Q: What does PBEsol on r²SCAN+rVV10 geometries give for La/Li-substituted SrHfO3 in the perovskite structure (1 Sr-site La and 1 Sr-site Li per 8 f.u.) (unstressed, most stable arrangement identified, Pm space group, pseudo-cubic notation with a ≤ b ≤ c) (remark: not checked against measurements)?
A: The mean Born effective charge of O along a is -2.75 e, the mean Born effective charge of O along b is -2.71 e and the mean Born effective charge of O along c is -2.73 e.

Task: estimate the RPBE-D3//r²SCAN+rVV10 result for ZrCl4 on GaAs(110) with every top Ga capped by one OH and every top As capped by one H (coverage 0.74 per nm², reacted: split into ZrCl3 (on O) and Cl (on Ga), 1 Zr-Cl bond opened) (remark: not checked against measurements; the surface is metastable, as it has a lower form; other products may be lower).
Answer: reactive adsorption energy from the gas (negative if exothermic) -1.74 eV

Task: estimate the HSE result for Ag on the In site (Ag_In) in zinc-blende indium(III) phosphide (most favourable atomic arrangement for each defect charge).
Answer: relaxation volume (charge 0) -4.6 Å³, slope of the formation energy with tensile biaxial strain in the (001) plane (charge 0) 18 meV/%, slope of the formation energy with tensile strain under uniaxial stress along [110] (charge 0, minimum over orientations) -12 meV/% and slope of the formation energy with tensile strain under uniaxial stress along [110] (charge 0, maximum over orientations) 30 meV/%

Task: estimate the PBE0-D3(BJ)//ωB97X-D3(BJ) result for the product complex of the gas-phase protolysis Ni(Me-amd)2 + HI → Ni(Me-amd)I + HMe-amd (singlet; HMe-amd: N,N'-dimethylacetamidine, Me-amd: N,N'-dimethylacetamidinate) (remark: not checked against measurements).
Answer: enthalpy at 298 K relative to the separated reactants -164.8 kJ/mol

Q: What does HSE give for substitutional Si next to H at an interstitial site (Si_Ge–H_i) in diamond-cubic germanium (space group Fd-3m) (total magnetic moment 0 μB for q = +1 and 1 μB for q = 0) (remark: one charge is never the lowest (negative U); from an extrapolated curve; such values missed their lab check)?
A: The relaxation energy (charge 0, from the geometry of charge +1) is 0.04 eV and the Huang Rhys factor (charge 0, from the geometry of charge +1) is 2.2.

Task: estimate the HSE result for Ag on the Zn site next to Li at an interstitial site (Ag_Zn–Li_i) in wurtzite zinc(II) oxide (most favourable atomic arrangement for each defect charge) (remark: not checked against measurements).
Answer: change in formation energy at a hydrostatic volume change of -1.5% (charge +1, Fermi level at the valence band top) 166 meV, change in formation energy at a hydrostatic volume change of +1.5% (charge +1, Fermi level at the valence band top) -163 meV, change in formation energy at -2% biaxial strain in the (001) plane (charge +1, Fermi level at the valence band top) 166 meV, change in formation energy at +2% biaxial strain in the (001) plane (charge +1, Fermi level at the valence band top) -185 meV, change in formation energy at -1% strain under uniaxial stress along [100] in the most favourable orientation (charge +1, Fermi level at the valence band top) 32 meV and change in formation energy at +1% strain under uniaxial stress along [100] in the most favourable orientation (charge +1, Fermi level at the valence band top) -27 meV

Q: What does HSE06 (relaxed in HSE06) + transition-state theory with r²SCAN prefactors give for a-In-W-O (In:W = 14:1) containing an H_i defect (sample #5, 156 atoms) (remark: a learned potential made the glass; the activation energy is too high, to judge by measurements on In-Ga-Zn oxides)?
A: The log10 of the defect's diffusivity in cm²/s (charge +1, at 100 °C) is -19.4, the log10 of the defect's diffusivity in cm²/s (charge +1, at 200 °C) is -15.5, the log10 of the defect's diffusivity in cm²/s (charge +1, at 300 °C) is -12.9 and the log10 of the defect's diffusivity in cm²/s (charge +1, at 400 °C) is -11.1.

Q: What does DD-PBE0 on HSE06 geometries give for Zn on Al's site next to interstitial Cu in α-Al2O3 (space group R-3c) (charge +1, spin 1/2, about C1 symmetry, nucleus: Cu with 6 O at 1.95 to 2.09 Å, 1 Zn at 2.18 Å and 1 Al at 2.28 Å, part of the defect and with the most spin) (remark: not checked against measurements)?
A: The quadrupole coupling eQVzz/h of ⁶³Cu is 134 MHz.

Q: What does rev-vdW-DF2 give for the reaction Ru(PhEt)(chd)* → Ru(chd)* + PhEt* on Ru(0001) precovered with 7.5 CO per nm² (1.59 nm² cell, PhEt: ethylbenzene, chd: 1,3-cyclohexadiene) (remark: this method missed its lab check on clean surfaces' barriers; the clean surface's value is doubtful; DFT didn't follow the whole path; the saddle is mainly another motion than the bond's breaking)?
A: The energy of the transition state less that on the clean surface, both relative to the gas is -0.31 eV.

Task: estimate the r²SCAN ΔSCF result for a Ti atom (bonded to 1 O at 1.92 Å and 4 N at 2.00 to 2.29 Å; bonded to the added N; in the electrode's outer plane that the polarization points away from) at interstitial N (1.4 Å outside the electrode's outer plane that the polarization points away from) in a stack of TiN(111)/o-Hf0.5Zr0.5O2/TiN(111) heterostructure with extra O at an areal density of 5.6 nm⁻² (remark: atoms' shifts narrowly missed their lab check; one small model of the interface; the oxide has a head-to-head domain wall; includes a wider rearrangement of the stack; atoms move off their sites).
Answer: core-level Ti 2p3/2 binding energy (from the Fermi level, calibrated to one measured line) 454.98 eV and core-level Ti 2p binding-energy shift (relative to the mean line inside the electrode without the defect) -0.18 eV

Q: What does r²SCAN+rVV10 on rescaled PBEsol geometries give for the Cu impurity on the (111) surface of rhodium metal (space group Fm-3m) ((332) vicinal, no reconstruction, step B (close-packed, triangular microfacet), 12.3 Å terraces, 1 Cu/8.0 Å of step) (remark: this method missed its lab check; run without spin, though the metal is nearly magnetic)?
A: The binding energy to the step (from its best terrace site to its best step site, positive if it gathers at steps) is 0.23 eV, the change in the step energy per length (on moving the Cu from the terrace to the step) is -29 meV/Å, the log10 of the ratio of its best step site's occupancy to its best terrace site's (dilute Boltzmann estimate at 25 °C) is 3.9, the log10 of the ratio of its best step site's occupancy to its best terrace site's (dilute Boltzmann estimate at 200 °C) is 2.5 and the log10 of the ratio of its best step site's occupancy to its best terrace site's (dilute Boltzmann estimate at 400 °C) is 1.7.

Q: What does rev-vdW-DF2//r²SCAN+rVV10 give for the reaction Sn* + F* + iPrOH(g) → Sn(OiPr)* + HF(g) at a top Sn atom (originally bonded to 5 O and 1 F) on fluorinated rutile SnO2(110) (9.3 F/nm²) (simulation cell with a 1.29 nm² cross-section parallel to the surface) (remark: not checked against measurements; a state may be metastable; sensitive to the slab's thickness)?
A: The reaction energy of the ligand's uptake is 0.07 eV.